α-cristobalite SiO2(101) surface with 4.9 single silanol groups per nm², band of the Si-O stretch of O bonded to Ge and Si (mixed with the bend of OH bonded to Ge; Ge-O stretch of O bonded to Ge and Si; 2 modes per cell) at the reacting site before the step Ge-O-H* + HfCl4 → Ge-O-HfCl3* + HCl (earlier: GeCl4 binds at O-H and loses Cl as HCl, then H2O replaces the grafted group's Cl with OH, releasing HCl (three times)), A_cell = 1.6 nm² | rev-vdW-DF2 (remark: not checked against measurements) | infrared intensity (per cell, field normal to the surface) 360 km/mol
Zn impurity at the fcc Ir Σ9 (114)[1-10] symmetric tilt GB, areal solute density 0.8 atoms/nm² | PBEsol (remark: the same calculation in r2SCAN missed its lab check; a lower structure may exist) | segregation energy from its most stable site in bulk Ir (negative if bound) (most stable site) -0.53 eV
bare Ru(0001), reaction Ru(EtCp)2 → Ru(EtCp)* + EtCp* (dissociative adsorption), 1.01 nm² cell | RPBE//r2SCAN+rVV10 (remark: not checked against measurements) | reaction energy (from the separated reactants to the product) -0.16 eV | reaction energy (from the separated reactants to the product, at the best site found) -0.36 eV
ZrSi2 (zirconium disilicide) [Cmcm, No. 63], C49 structure, axes c < a < b, in tension along [001], other stresses relaxed | r2SCAN | transverse strain (perpendicular to the load and to [100], at 1% tensile strain) -0.3 % | transverse strain (perpendicular to the load and to [100], at 2.5% tensile strain) -0.6 % | transverse strain (perpendicular to the load and to [100], at 5% tensile strain) -1.1 % | transverse strain (perpendicular to the load and to [100], at 7.5% tensile strain) -1.9 %
the gas-phase protolysis WH2Cp2 + HBr → WH2CpBr + CpH | PBE0-D3(BJ) on a saddle from the learned potential OrbMol-v2 (remark: not checked against measurements; DFT didn't confirm this saddle) | transition-state electronic energy relative to the separated reactants (singlet path) 112.6 kJ/mol
Si3N4 on the polar planes of GaN, N atom (bonded to 3 Si at 1.79 to 1.82 Å; 2.3 Å from the defect's centre; 4.8 Å into the amorphous Si3N4 from the interface at the Ga face (0001) of GaN) at an N vacancy (charge +1; 3.7 Å into the amorphous Si3N4 from the interface at the Ga face (0001) of GaN) in a stack | r2SCAN ΔSCF on HSE06 geometries (remark: atoms' shifts narrowly missed their lab check; one small model of the interface; includes a wider rearrangement of the stack; a lower structure may be missing) | core-level N 1s binding-energy shift (relative to the same atom without the defect) 0.56 eV
originally bare monoclinic HfO2(-111) to which HBr has been added at 6.9 per nm², recoil ejection of HBr from the surface, 0 K, 1.31 nm² cell, one trajectory, 0.3131 eV kick of HBr as one unit along the outward surface normal, not covalently bound, Br outermost | r2SCAN molecular dynamics | greatest force pulling the HBr back 0.18 eV/Å | rise of the HBr at the greatest force 0.600 Å | angle of its flight from the normal (as the HBr comes clear) 14 degrees | kinetic energy of its lateral motion (as the HBr comes clear) 0.01 eV | kinetic energy of its rotation and vibration (as the HBr comes clear) 0.00 eV | kinetic energy of the slab (as the HBr comes clear) 0.02 eV
alpha-Al2O3 [R-3c], N on O's site next to interstitial Cu, charge -1, spin 1/2, about C1 symmetry, nucleus: N with 4 Al at 1.86 to 2.01 Å and 1 Cu at 1.93 Å, part of the defect, 3.79 Å from the atom with the most spin | PBEsol on HSE06 geometries (remark: this charge is never the stable one) | isotropic ¹⁴N hyperfine coupling a 7.74 MHz | axial ¹⁴N hyperfine coupling b (A∥ = a + 2b) 0.64 MHz | quadrupole coupling eQVzz/h of ¹⁴N -0.57 MHz | net spin on the atom (in its Voronoi cell) 0.011 electrons